Computed values

Crystal; System; Method; Remark; Result
subsurface interstitial O under the Si/Ti-terminated C54-TiSi2(131) surface; axes a < b < c, 1.4 O atoms/nm², most stable site up to 2.15 Å deep; rev-vdW-DF2; run without spin, though it may be magnetic; "signed vertical distance of O above the clean slab's top atoms -0.58 Å; distance between O and the closest Si atom 1.72 Å; distance between O and the closest Ti atom 1.98 Å; Bader charge on O -1.42 e"
oxygen interstitial in the subsurface region of Rh(100); 5.2 O/nm² adlayer (3 per cell), weakest-bound atom placed in its most stable position 2.15 to 4.3 Å beneath the surface, all others adsorbed; rev-vdW-DF2; metastable, as a structure with another adatom moved lies lower; "signed vertical distance of O above the clean slab's top atoms -3.03 Å; distance between O and the closest Rh atom 1.92 Å; distance between O and its nearest O neighbour in the adsorbed layer 5.77 Å; Bader charge on O -0.82 e"
adatom of oxygen on the Ti5Si3(0001) surface terminated by a mixed silicon–titanium layer; weakest-bound O at 4.2 atoms/nm² (2/cell), most stable site, others still adsorbed; rev-vdW-DF2; -; "signed vertical distance of O above the clean slab's top atoms 0.65 Å; distance between O and the closest Si atom 1.72 Å; distance between O and the closest Ti atom 1.92 Å; distance between O and its nearest O neighbour in the adsorbed layer 3.36 Å; Bader charge on O -1.39 e"